DFT results

* Co1 Fe1 in Pm-3m, cubic: revPBE magnetic moment per atom 2.16 μB/atom [experiment: saturation moment per atom = 2.42 μB (ordered alloy)]
* rocksalt LiF: PBEsol a-axis length 4.008 angstrom, crystallographic density Dx 2.676 g cm⁻³, mean nearest-neighbour (NN) spacing 2.004 angstrom, shortest interatomic distance 2.004 angstrom [experiment: a = 4.026 Å (cubic, 298 K, asymmetric X-ray film method), density = 2.64 g/cm³ (single crystal, 295.4 K)]